* scandium aluminate (ScAlO3) in R3c, No. 161, neutral V_Al center, supercell size: 40 atoms, reference: pure elements: MACE-MPA-0+D3(BJ) (machine-learned potential) ΔE_f 12.23 eV
* alumina (Al2O3) in R-3, No. 148, neutral H_i center, 40-atom cell, O-rich growth conditions: MACE-MPA-0 (machine-learned potential) ΔE_f 0.96 eV
* magnesium oxide (MgO), neutral H_i center, 54-atom cell, Mg-rich growth conditions: GGA-PBEsol ΔE_f 3.73 eV
* ZrTiH2 in Pmmm, neutral Ti interstitial, 32-atom cell, from the pure elements: MACE-MPA-0 (machine-learned potential) ΔE_f 2.13 eV
* SnSi3C2Ge2 in R3m, No. 160, neutral V_Ge center (3-fold site), supercell size: 32 atoms, reference: pure elements: GGA-PBEsol ΔE_f 1.20 eV
* TaSiAs in P4/nmm, No. 129, neutral V_Si center, supercell size: 24 atoms, reference: pure elements: GGA-PBEsol ΔE_f 2.29 eV
* MoWSTe3 in P3m1, No. 156, neutral Mo_W center, supercell size: 24 atoms, reference: pure elements: MACE-MPA-0 (machine-learned potential) (remark: doubtful: it includes the strain energy of another functional's geometry) ΔE_f -0.32 eV
* Zn3MgS4 in P3m1, No. 156, neutral V_S center (site 1 of 4), supercell size: 32 atoms, reference: pure elements: GGA-PBE ΔE_f 3.71 eV
* NbTaLi2O6 in R3, No. 146, neutral V_Li center (site 2 of 2), supercell size: 40 atoms, reference: pure elements: GGA-PBE (remark: doubtful: it includes the strain energy of another functional's geometry) ΔE_f 5.01 eV
* Sn2Si7C in P1, No. 1, neutral C_Sn center (site 1 of 2), supercell size: 30 atoms, reference: pure elements: GGA-PBE (remark: doubtful: it includes the strain energy of another functional's geometry) ΔE_f 0.21 eV
* SiGe in P1, neutral Ge interstitial, 36-atom cell, Ge-rich: GGA-PBEsol (remark: doubtful) ΔE_f 2.60 eV
* Ga6P2AsSb3 in Pm, No. 6, neutral As_P center (site 1 of 2), supercell size: 24 atoms, reference: pure elements: r²SCAN (remark: doubtful: it includes the strain energy of another functional's geometry) ΔE_f 0.02 eV
* Al2Mg3N4 in C2/c, No. 15, neutral Al_Mg center (6-fold site), supercell size: 36 atoms, reference: pure elements: PET-MAD-S 1.6 (machine-learned potential) ΔE_f 1.02 eV
* Ta2Ba4O9 in P6_3/m, No. 176, neutral V_Ba center (site 1 of 3), supercell size: 30 atoms, reference: pure elements: DFT-LDA (remark: doubtful: it includes the strain energy of another functional's geometry) ΔE_f 9.52 eV
* MgGaAlO4 in R3m, No. 160, neutral V_Ga center, supercell size: 28 atoms, reference: pure elements: GGA-PBE ΔE_f 8.06 eV
* IrTi3Si4 in Pm, No. 6, neutral Si_Ir center, supercell size: 32 atoms, reference: pure elements: PET-OMAD-S (machine-learned potential) ΔE_f 2.49 eV
* antimony telluride (Sb2Te3) in Pnma, No. 62, neutral V_Te center (site 3 of 3), 40-atom cell, Te-rich growth conditions: r2SCAN+rVV10 (remark: doubtful: it includes the strain energy of another functional's geometry) ΔE_f 1.30 eV
* Bi2SnZn in R3m, No. 160, neutral V_Sn center, supercell size: 28 atoms, reference: pure elements: WC (remark: doubtful: it includes the strain energy of another functional's geometry) ΔE_f 1.70 eV
* WTaS2Se2 in P-6m2, No. 187, neutral Se_i center, supercell size: 24 atoms, reference: pure elements: PBE+D3(BJ) ΔE_f 2.35 eV
* Sc7Mg in P-6m2, No. 187, neutral H_i center, 24-atom cell, Sc-rich growth conditions: SevenNet-l3i5 (machine-learned potential) ΔE_f -1.27 eV
* Zr3HfO8 in Amm2, No. 38, neutral Zr_i center, supercell size: 24 atoms, reference: pure elements: GGA-PBEsol (remark: doubtful) ΔE_f 2.85 eV
* SnTiS4 in P3m1, No. 156, neutral S_i center, supercell size: 24 atoms, reference: pure elements: DFT-LDA ΔE_f 0.54 eV
* VWS4 in P-6m2, No. 187, neutral antisite vanadium on the W sublattice, supercell size: 24 atoms, reference: pure elements: r²SCAN (remark: doubtful: it includes the strain energy of another functional's geometry) ΔE_f -0.22 eV
* TaNb2CN2 in P3m1, neutral Ta vacancy, 24-atom cell, from the pure elements: SCAN (remark: doubtful: it includes the strain energy of another functional's geometry) ΔE_f 4.06 eV